DFT results

Calculations on Rb2MgSnTe4 [#15] (temperature: 300) with Boltzmann equation in PET-MAD, on a structure that the potential relaxed and DFT didn't yield a phonon ⟨Γ/ω⟩ at 300 K (MLIP, BTE) of 12.48 %.
With Boltzmann equation in PET-MAD, on a structure that the potential relaxed and DFT didn't, we obtain for MgMo2O7 [#14] (temperature: 300) a phonon ⟨Γ/ω⟩ at 300 K (MLIP, BTE) of 8.73 %.
Calculations on K2BiCuTe3 [P212121] (temperature: 300) with Boltzmann equation in PET-MAD, on a structure that the potential relaxed and DFT didn't yield a phonon ⟨Γ/ω⟩ at 300 K (MLIP, BTE) of 14.06 %.
Calculations on Cu2AuSc3Se6 [#157] (temperature: 300) with Boltzmann equation in PET-MAD, on a structure that the potential relaxed and DFT didn't yield a phonon ⟨Γ/ω⟩ at 300 K (MLIP, BTE) of 13.80 %.
Calculations on Zn3AsP [P42/nmc] (temperature: 300) with Boltzmann equation in PET-MAD, on a structure that the potential relaxed and DFT didn't yield a phonon ⟨Γ/ω⟩ at 300 K (MLIP, BTE) of 9.26 %.
With Boltzmann equation in PET-MAD, on a structure that the potential relaxed and DFT didn't, we obtain for KHgSbTe3 [Pnma] (temperature: 300) a phonon ⟨Γ/ω⟩ at 300 K (MLIP, BTE) of 14.90 %.
With Boltzmann equation in PET-OMat, on a structure that the potential relaxed and DFT didn't, we obtain for Mn3H2F8 [#12] (temperature: 300) a phonon ⟨Γ/ω⟩ at 300 K (MLIP, BTE) of 7.07 %, a MLIP-BTE fraction of phonon thermal conductivity arising from intermode tunneling at 300 K of 23.47 %, a fraction of the scattering of heat-carrying phonons arising from four-phonon (4ph) processes at 300 K in a Boltzmann transport calculation with a machine learning interatomic potential (MLIP) of 28.1 % and a phonon mean free path at 50% cumulative lattice thermal conductivity at 300 K (BTE, machine-learning potential) of 6.1 nm.
With Boltzmann equation in PET-MAD, on a structure that the potential relaxed and DFT didn't, we obtain for Cs2TlCuSnTe4 [#19] (temperature: 300) a phonon ⟨Γ/ω⟩ at 300 K (MLIP, BTE) of 8.49 %.
With Boltzmann equation in PET-MAD, on a structure that the potential relaxed and DFT didn't, we obtain for K3VO4 [#62] (temperature: 300) a phonon ⟨Γ/ω⟩ at 300 K (MLIP, BTE) of 13.20 %.
With Boltzmann equation in PET-MAD, on a structure that the potential relaxed and DFT didn't, we obtain for B2O3 [#43] (temperature: 300) a phonon ⟨Γ/ω⟩ at 300 K (MLIP, BTE) of 14.76 %.
With Boltzmann equation in PET-MAD, on a structure that the potential relaxed and DFT didn't, we obtain for K2CN2 [#12] (temperature: 300) a phonon ⟨Γ/ω⟩ at 300 K (MLIP, BTE) of 8.06 %.
With Boltzmann equation in PET-MAD, on a structure that the potential relaxed and DFT didn't, we obtain for K2BaZnI6 [#36] (temperature: 300) a phonon ⟨Γ/ω⟩ at 300 K (MLIP, BTE) of 6.53 %.
Calculations on Pb4Bi3Fe2Cr3O16 [C2] (temperature: 300) with Boltzmann equation in PET-OMat, on a structure that the potential relaxed and DFT didn't yield a phonon ⟨Γ/ω⟩ at 300 K (MLIP, BTE) of 6.41 %, a MLIP-BTE fraction of phonon thermal conductivity arising from intermode tunneling at 300 K of 54.67 %, a fraction of the scattering of heat-carrying phonons arising from four-phonon (4ph) processes at 300 K in a Boltzmann transport calculation with a machine learning interatomic potential (MLIP) of 13.1 % and a phonon mean free path at 50% cumulative lattice thermal conductivity at 300 K (BTE, machine-learning potential) of 3.0 nm.
Calculations on Sr3Ni2O6 [#167] (temperature: 300) with Boltzmann equation in PET-OMat, on a structure that the potential relaxed and DFT didn't yield a phonon ⟨Γ/ω⟩ at 300 K (MLIP, BTE) of 2.80 %, a MLIP-BTE fraction of phonon thermal conductivity arising from intermode tunneling at 300 K of 9.40 %, a fraction of the scattering of heat-carrying phonons arising from four-phonon (4ph) processes at 300 K in a Boltzmann transport calculation with a machine learning interatomic potential (MLIP) of 5.1 % and a phonon mean free path at 50% cumulative lattice thermal conductivity at 300 K (BTE, machine-learning potential) of 29.7 nm.
With Boltzmann equation in PET-MAD, on a structure that the potential relaxed and DFT didn't, we obtain for TlAgCdTe2 [Pnma] (temperature: 300) a phonon ⟨Γ/ω⟩ at 300 K (MLIP, BTE) of 28.49 %.
Calculations on BaSn5S6 [#4] (temperature: 300) with Boltzmann equation in PET-MAD, on a structure that the potential relaxed and DFT didn't yield a phonon ⟨Γ/ω⟩ at 300 K (MLIP, BTE) of 9.96 %.
With Boltzmann equation in PET-OMat, on a structure that the potential relaxed and DFT didn't, we obtain for orthorhombic SrRuO3 (temperature: 300) a phonon ⟨Γ/ω⟩ at 300 K (MLIP, BTE) of 3.23 %, a MLIP-BTE fraction of phonon thermal conductivity arising from intermode tunneling at 300 K of 12.77 %, a fraction of the scattering of heat-carrying phonons arising from four-phonon (4ph) processes at 300 K in a Boltzmann transport calculation with a machine learning interatomic potential (MLIP) of 11.4 % and a phonon mean free path at 50% cumulative lattice thermal conductivity at 300 K (BTE, machine-learning potential) of 15.5 nm.
With Boltzmann equation in PET-MAD, on a structure that the potential relaxed and DFT didn't, we obtain for Ba2WO6 [#14] (temperature: 300) a phonon ⟨Γ/ω⟩ at 300 K (MLIP, BTE) of 9.80 %.
With Boltzmann equation in PET-MAD, on a structure that the potential relaxed and DFT didn't, we obtain for BaThB6H24 [R-3] (temperature: 300) a phonon ⟨Γ/ω⟩ at 300 K (MLIP, BTE) of 63.53 %.
Calculations on Ni2O3 [#12] (temperature: 300) with Boltzmann equation in PET-OMat, on a structure that the potential relaxed and DFT didn't yield a phonon ⟨Γ/ω⟩ at 300 K (MLIP, BTE) of 1.68 %, a MLIP-BTE fraction of phonon thermal conductivity arising from intermode tunneling at 300 K of 2.89 %, a fraction of the scattering of heat-carrying phonons arising from four-phonon (4ph) processes at 300 K in a Boltzmann transport calculation with a machine learning interatomic potential (MLIP) of 2.4 % and a phonon mean free path at 50% cumulative lattice thermal conductivity at 300 K (BTE, machine-learning potential) of 19.9 nm.
Calculations on Ag3Cd3GaS6 [#198] (temperature: 300) with Boltzmann equation in PET-MAD, on a structure that the potential relaxed and DFT didn't yield a phonon ⟨Γ/ω⟩ at 300 K (MLIP, BTE) of 17.91 %.
Calculations on ZnTaWN3 [#160] (temperature: 300) with Boltzmann equation in PET-MAD, on a structure that the potential relaxed and DFT didn't yield a phonon ⟨Γ/ω⟩ at 300 K (MLIP, BTE) of 0.80 %, a MLIP-BTE fraction of phonon thermal conductivity arising from intermode tunneling at 300 K of 0.00 %, a fraction of the scattering of heat-carrying phonons arising from four-phonon (4ph) processes at 300 K in a Boltzmann transport calculation with a machine learning interatomic potential (MLIP) of 10.0 % and a phonon mean free path at 50% cumulative lattice thermal conductivity at 300 K (BTE, machine-learning potential) of 83.0 nm.
With Boltzmann equation in PET-MAD, on a structure that the potential relaxed and DFT didn't, we obtain for Rb2P3 [#70] (temperature: 300) a phonon ⟨Γ/ω⟩ at 300 K (MLIP, BTE) of 9.53 %.
With Boltzmann equation in PET-MAD, on a structure that the potential relaxed and DFT didn't, we obtain for Ag3Ge2Si3P6 [#217] (temperature: 300) a phonon ⟨Γ/ω⟩ at 300 K (MLIP, BTE) of 9.80 %.